Calculated properties

r2SCAN+rVV10 predicts that adsorbed XeF2 on a bare monoclinic HfO2 (001) surface (intact molecule, surface coverage 0.95 nm^-2) (remark: the surface is metastable, as it has a lower form; at best metastable, as a reacted form is lower in r2SCAN+rVV10) has a shortest F(adsorbate)-Hf(surface) bond length of 2.22 Å and a largest change in Xe–F bond distance upon adsorption of 0.115 Å.